Calculated properties

Q: What does scalar-relativistic Hartree-Fock give for the isolated neutral Lu–Re diatomic system (lowest electronic state found, relative to the separate atoms) (remark: not checked against measurements)?
A: The interatomic potential energy U(r) at r = 0.4 Å is 10119.0 eV, the interatomic potential energy U(r) at r = 0.45 Å is 7056.9 eV, the interatomic potential energy U(r) at r = 0.5 Å is 4963.4 eV, the interatomic potential energy U(r) at r = 0.6 Å is 2520.9 eV, the interatomic potential energy U(r) at r = 0.7 Å is 1348.5 eV and the interatomic potential energy U(r) at r = 0.8 Å is 760.2 eV.